{"compound": "HfZrO4", "space_group": "Pc", "system": "La on Zr's site next to Ta on Hf's site, polar orthorhombic phase, Hf and Zr in alternate (001) planes, charge +1, spin 1/2, about C1 symmetry, nucleus: O with 1 O at 2.07 Å, 1 Hf at 2.08 Å, 1 Zr at 2.12 Å and 1 La at 2.32 Å, with the most spin", "method": "r2SCAN on HSE06 geometries", "remark": "a lower, rearranged state exists; in a test radical the isotropic part was over 25% off the all-electron value", "Fermi contact hyperfine coupling a_iso of ¹⁷O [MHz]": -83.2, "A_dip(¹⁷O) (A∥ = A_iso + 2A_dip) [MHz]": -81.1}
{"compound": "F2 adsorbed on bare Cu(100)", "system": "coverage 0.99 per nm², reacted: split into 2 × F (on Cu), 1 F-F bond opened", "method": "rev-vdW-DF2", "shortest F_ads–Cu_surf bond distance [angstrom]": 1.96}
{"compound": "sublimation 1/2 In2(C8H15N2)2(Me)4(s) → InC10H21N2(g) (C8H15N2 has SMILES CC(C)(C)N=C1CCC[N-]1)", "system": "molecular crystal, space group P21/c, 4 formula units per primitive cell, hypothetical packing copied from the Al analogue", "method": "PBE0-D4//rev-vdW-DF2", "remark": "the same calculation in rev-vdW-DF2 missed its lab check on differences between like compounds; the real compound may be bridged, and far less volatile", "static sublimation energy without vibrational contributions [kJ mol⁻¹]": 100.2, "enthalpy of sublimation at 298 K, estimated as the static sublimation energy minus 2RT [kJ mol⁻¹]": 95.2}
{"compound": "4H-silicon carbide", "system": "substitutional vanadium on the Si site neighboring substitutional Be on the Si site, 4H polytype, charge 0, spin 1/2, on the hexagonal site of Si and the quasi-cubic site of Si, about C1 symmetry, nucleus: C with 3 Si at 1.86 Å, with the most spin", "method": "hybrid DFT (HSE06)", "isotropic ¹³C hyperfine coupling constant [MHz]": 67.1, "¹³C anisotropic hyperfine parameter b (A∥ = a + 2b) [MHz]": 50.6, "integrated spin magnetization in the atom's Voronoi volume [electrons]": 0.551, "PAW-sphere s spin population of the atom [electrons]": 0.019, "net p-electron spin within the atom's projector augmented-wave sphere [electrons]": 0.286}
{"compound": "normal Si–Si bond in the vicinity of the Si(001)-SiO2 interface (model no. 2)", "system": "1.9 Å into the Si from interface 1, total charge 0, reaction: Si-Si + NH3 → Si-NH2 + H-Si", "method": "HISS", "remark": "one path at one site in one model; an end point may not be fully relaxed; the path dips below its start; not checked against measurements", "reaction energy [eV]": -0.23}
{"compound": "Al(C2H5)3 adsorbed on the mixed aluminum/nickel-terminated (110) face of NiAl already covered with 2.1 PF3 species per square nanometer", "system": "0.94 nm² cell", "method": "rev-vdW-DF2", "smallest bond length between Al of the adsorbate and Ni of the surface [angstrom]": 2.53, "shortest adsorbate-surface Al-Al bond length [angstrom]": 2.73, "smallest bond length between C of the adsorbate and Al of the surface [angstrom]": 2.17, "maximum Al–C bond distance in the adsorbate [angstrom]": 2.33, "longest carbon-carbon bond length in the adsorbate [angstrom]": 1.54}
{"compound": "saddle-point configuration for an inward O hop at the (Al,Ru)-terminated RuAl(110) surface", "system": "the most weakly bound atom of an adsorbed layer of 5.3 O atoms/nm² (4 per cell), with the others left on the surface, between its most stable site up to 2.15 Å deep and that 2.15 to 4.3 Å deep", "method": "rev-vdW-DF2", "lower transverse-mode frequency of oxygen in the rigid-lattice approximation [cm-1]": 416, "upper transverse-mode frequency of oxygen in the rigid-lattice approximation [cm-1]": 594}
{"compound": "initially clean Si(100)-p(2×2) buckled-dimer surface with Cl at a coverage of 10.2 × 10¹⁴ cm⁻²", "system": "one impact of a neutral 25 eV Kr atom, incident along the normal, on a line that passes 1.55 Å from Cl 0.7 Å below the top and 1.81 Å from Cl 1.9 Å below the top, slab at 0 K, at the moment of the greatest force on the projectile", "method": "DFT (r2SCAN)", "remark": "not checked against measurements; one trajectory, not a mean", "E_pot relative to the resting slab plus the isolated projectile [eV]": 4.69}
{"compound": "ordered Ga0.875Al0.125As", "space_group": "No. 216", "system": "substitutional Ru on the Al site, an ordered alloy", "method": "r2SCAN with HSE06 band edges", "remark": "unreliable, as a larger cell changes the relaxation energy greatly", "relaxation energy for electron capture in charge state +1 [eV]": 0.15, "⟨ħω⟩ (e⁻ capture, initial q = +1) [meV]": 23}
{"compound": "W(110) with O occupying threefold hollows at half-monolayer coverage, (2×1)", "system": "band of the antisymmetric deformation of CH3 bonded to Si (6 modes per cell) at the reacting site after the step SiMe3(NMe2) → SiMe3* + NMe2*, 1.1 nm² cell", "method": "rev-vdW-DF2", "remark": "not checked against measurements; the product may have lower forms", "infrared band strength per cell for out-of-plane polarisation [km/mol]": 6.1}
{"compound": "zirconium disilicide", "space_group": "No. 63", "system": "unsupported 2.48-nm-thick nanosheet with (010) faces, made, 16 atomic layers, both faces Si-terminated and cut 2.14 Å above the next Zr layer, 300 K, current along [001]", "method": "PBEsol on rescaled r2SCAN geometries", "remark": "not checked against measurements", "Sharvin conductance per unit width [G₀/nm]": 13.5, "area-specific ballistic conductance G_bal/A [×10¹⁵ S/m²]": 0.427, "ballistic conductance per unit area normalised by its bulk value": 1.13, "conductivity ratio σ/σ_bulk assuming equal, constant relaxation times": 0.971}
{"compound": "corundum (aluminum oxide)", "system": "Co interstitial defect, charge 0, spin 1/2, about C1 symmetry, nucleus: Co with 4 O at 1.91 to 2.24 Å and 1 Al at 2.07 Å, part of the defect and with the most spin", "method": "hybrid DFT (HSE06)", "remark": "transition-metal guests' couplings missed their lab check; this charge is never the stable one; the orbital term is left out, and may be large", "⁵⁹Co principal hyperfine coupling constant (smallest in magnitude) [MHz]": -288, "cobalt-59 hyperfine coupling tensor eigenvalue with the second-largest absolute value [MHz]": -425, "largest-magnitude principal value of the ⁵⁹Co hyperfine tensor [MHz]": -850, "cobalt-59 Fermi contact coupling due to core polarisation [MHz]": -280}
{"compound": "gaseous InMe(NEt2)", "system": "name: (diethylamido)(methyl)indium", "method": "binary-encounter-Bethe (BEB) theory on Hartree-Fock orbitals with an ωB97M-V threshold", "remark": "this method missed its lab check", "peak electron-impact total ionization cross section (TICS) [Å²]": 20.3}
{"compound": "rock-salt-structured SrO with Sr-site Ba substitution (4 in 16 f.u.)", "system": "one quasi-random cell, stress-free, space group P1, pseudocubic axes a ≤ b ≤ c, single domain at 0 K and fixed strain", "method": "DFT (PBEsol)", "remark": "the same calculation in r2SCAN+rVV10 missed its lab check", "lowest eigenvalue of ε(0)": 29.0, "intermediate principal static relative permittivity": 29.8, "largest principal static dielectric constant": 33.9}
{"compound": "gas-phase oxidative addition CuCp + SiH4 → CuH(SiH3)Cp", "method": "ωB97X-D3(BJ)", "transition-state entropy at 298 K and 1 bar (relative to the separated reactants, triplet path) [J/(mol K)]": -95.1, "zero-point contribution to the transition-state enthalpy (relative to the separated reactants, triplet path) [kJ/mol]": -5.3}
{"compound": "gaseous WHF5", "system": "name: pentafluorohydridotungsten", "method": "binary-encounter-Bethe (BEB) theory on G0W0 levels//ωB97X-D3(BJ)", "remark": "not checked against measurements", "kiz (Maxwellian, Te = 2 eV) [m³/s]": 2.9e-17, "kiz (Maxwellian, Te = 3 eV) [m³/s]": 4.7e-16, "kiz (Maxwellian, Te = 5 eV) [m³/s]": 5.4e-15, "kiz (Maxwellian, Te = 10 eV) [m³/s]": 4.3e-14}